Computed values

Li2PdO2(001)/zinc oxide (10-10) stack; r2SCAN+rVV10; ideal work of separation (W_sep): 0.968 J/m2; shortest interfacial contact distance: 1.84 Å; interface dipole: -1.12 eV